Formula & Symmetry & Case & Functional & Result \\
\hline
MoSeTe & P-3m1 & - & HSE06 & electronic DOS in a window of about ±0.2 eV centered on the Fermi energy 0.311 states/eV per atom \\
IrN2 & P21/c & +2.4% uniaxial strain along [010] & HSE06 & lattice parameter a 4.787 Å; b-axis lattice constant 4.988 Å; lattice parameter c 4.827 Å; ρ 13.33 g/cm^3; nearest-neighbor distance averaged over all atoms 1.624 Å; shortest Ir–neighbor distance in the first coordination shell 2.030 Å \\